With DFT-PBEsol, we obtain for Sb2InSe4Cl [P-1] an effective mass of electrons of 0.22 m₀.
Calculations on half-Heusler TiRhSb [#216] with DFT-r2SCAN yield an effective mass of electrons of 0.65 m₀.
With rVV10, we obtain for a free-standing 2D crystal of gallium(II) sulfide [#12] (1-layer-thick film) an effective mass of electrons of 0.31 m₀.
With DFT-r2SCAN, we obtain for Mg2Zn4Se5Te [#8] an effective mass of electrons of 0.15 m₀.
With DFT (LDA), we obtain for KLi2Sb [Pmmn] an effective mass of electrons of 0.29 m₀.
With DFT-HSE06, we obtain for MgHg3STe3 [#6] an effective mass of electrons of 0.06 m₀.
With mTASK, we obtain for FrK2H3 [P-3m1] (remark: doubtful) an effective mass of electrons of 0.55 m₀.
With r2SCAN+D4, we obtain for LiBeAs [#186] an effective mass of electrons of 0.40 m₀.